FeMnO3 (R3c) by PBEsol (remark: not the ground state) → atomic volume 9.6 Å³/atom